Calculated properties

Ge2HfO8Zr (Cm, No. 8) by HSE03 → softest optical mode frequency at q = 0 (negative if unstable) 92.25 cm⁻¹
H4Na4S3Te (Cm, No. 8) by HSE (remark: without LO-TO splitting) → highest-frequency Γ mode without LO–TO splitting 4307 cm⁻¹
BaMg4Sn2Si (P4/mmm) by HSE12 → softest optical mode frequency at q = 0 (negative if unstable) 55.57 cm⁻¹
IrMo3Zr2 (R-3m, No. 166) by HSE → softest optical mode frequency at q = 0 (negative if unstable) 116.1 cm⁻¹
Al6MoNb (Cmmm, No. 65) by MACE-MPA-0 (machine-learned potential) → ΔEf -0.4 eV atom⁻¹
Te3Ti (P21/m, No. 11), at 8 GPa by HSE06+D3(BJ) (remark: without LO-TO splitting) → highest-frequency Γ mode without LO–TO splitting 316 cm⁻¹
BaCuSn (P4/nmm) by GGA-PBEsol (remark: without LO-TO splitting) → highest-frequency Γ mode without LO–TO splitting 164 cm⁻¹
HgV3 (Pm-3n, No. 223) by r²SCAN (remark: doubtful) → atomic volume 15 Å³/atom